{"formula": "W11Ru4", "sg": "P42/mnm", "xc": "r2SCAN", "B0 [GPa]": 323}
{"formula": "monoclinic Bi2SbS4Br", "sg": "C2/m, #12", "xc": "r²SCAN+rVV10", "B0 [GPa]": 50}